Within RPBE//rev-vdW-DF2, Si(CH3)2* dissociation into SiCH3* and CH3* on Ru(0001) is found to have an E_TS − E_IS, with the adsorbed reactant as initial state of 0.23 eV. Within RPBE//rev-vdW-DF2, the reaction Mo(CH2CHCH2)Cp(CO)2* → Mo(CH2CHCH2)(CO)2* + (Cp)* on Mo(110) precovered with 11.4 H per nm² (slab area 1.75 × 10⁻¹⁴ cm² per cell) (remark: an adsorbed state may be short-lived; a lower path may have been missed; only an estimate, as no saddle converged; DFT didn't follow the whole path) is found to have an E_TS − E_IS, with the adsorbed reactant as initial state of 3.62 eV.